Calculated properties

At the HSE06-D3(BJ)//r²SCAN+rVV10 level, the reaction Ru(PhEt)(Et-chd) → Ru(PhEt)* + Et-chd (Ru(PhEt)(Et-chd) = (1-ethyl-1,4-cyclohexadiene)(ethylbenzene)ruthenium) on clean, unfunctionalized surface of amorphous HfO2 (1.19 nm² cell) (remark: r2SCAN+rVV10 missed its lab check on barriers; a lower path may exist; crowded by its periodic images; one patch of a glass that a learned potential made) shows an activation barrier (from the adsorbed state) of 1.47 eV and a transition-state energy (relative to the separated reactants) of -0.50 eV.